DFT results

## HgPd2Sb2 (space group Pmmn)
r2SCAN+rVV10 results
magnetic moment: 0.00 μB per atom

## O12TeTl6 (space group R-3)
r²SCAN results
magnetic moment: 0.00 μB per atom

## WMo3B2 (space group Fmm2)
r²SCAN results
magnetic moment: 0.00 μB per atom

## Li4O8Ti3 (space group F222)
r²SCAN results
magnetic moment: 0.00 μB per atom

## Pd3Sb (space group Cmcm)
r²SCAN results
magnetic moment: 0.00 μB per atom

## Cu3S4Sc (space group R3m)
r²SCAN results
magnetic moment: 0.00 μB per atom

## Ag4Sn3Se5 (space group C2)
GGA-PBE results
magnetic moment: 0.00 μB per atom

## Au2O in the cuprite structure
r²SCAN results
magnetic moment: 0.00 μB per atom

## LaRu3Si2 (space group Cccm)
r²SCAN results
magnetic moment: 0.00 μB per atom

## O2V (space group I4/mmm)
r2SCAN+U results
magnetic moment: 0.00 μB per atom

## CaSn2Sr3 (space group P42/mcm)
r²SCAN results
magnetic moment: 0.00 μB per atom

## CaHBr (space group P4/nmm)
r2SCAN+rVV10 results
magnetic moment: 0.00 μB per atom

## alpha-Cl2Pd
r²SCAN results
magnetic moment: 0.00 μB per atom

## FeO8SbV2 (space group P1)
r2SCAN+U results
remark: the magnetic order is undecided
magnetic moment: 0.25 μB per atom

## CrO5S (space group Cm)
r2SCAN+U results
magnetic moment: 0.00 μB per atom

## MnBrCl (space group Pmn21)
r2SCAN+U results
magnetic moment: 0.00 μB per atom